Computed values

* Al4P3As [Amm2]: mBJ average electron effective mass 0.35 m_0
* ScInGa2O6 [R3], periodic 2/2 multilayer: DFT-PBEsol average electron effective mass 0.29 m_0
* KTlPb2I6 [C2/m], periodic 2/2 multilayer: DFT (LDA) average electron effective mass 0.33 m_0
* WTeO6 [R32], periodic 2/2 multilayer: DFT-PBEsol average electron effective mass 0.48 m_0
* Ga3AlP2SbAs [Pm], periodic 2/2 multilayer: DFT-r2SCAN average electron effective mass 0.15 m_0
* Ba2F2IBr [P4mm], periodic 1/1 multilayer: DFT-PBE average electron effective mass 0.58 m_0
* HCdOBr [P63mc]: DFT (LDA) average electron effective mass 0.23 m_0
* CsSnClBr2 [P4/mmm]: DFT-r2SCAN average electron effective mass 0.13 m_0
* CsRbSn2Br6 [P4/mmm], 2 + 2 superlattice: DFT (LDA) (remark: doubtful: the gap is so narrow that the bands may be inverted) average electron effective mass 0.07 m_0
* SnGeTeSe [Cm], periodic 2/2 multilayer: TPSS (remark: doubtful: the gap is so narrow that the bands may be inverted) average electron effective mass 0.14 m_0
* Sr2ZrTiO6 [P4/mmm], periodic 2/2 multilayer: DFT-PBEsol average electron effective mass 0.64 m_0
* lanthanum yttrium oxide [P-3m1], periodic 2/2 multilayer: DFT-PBEsol average electron effective mass 1.54 m_0
* ScTlSeS [P2/m], periodic 1/1 multilayer: DFT-PBEsol average electron effective mass 0.82 m_0
* PdBrCl [P2/c], periodic 2/2 multilayer: GLLB-SC average electron effective mass 0.75 m_0
* zinc-blende GaP [F-43m]: revPBE average electron effective mass 0.32 m_0; vs lab value: electron mass 0.254 m_e
* Mg3Sn3S4Se2 [P2/c], periodic 2/2 multilayer: DFT-PBE average electron effective mass 0.26 m_0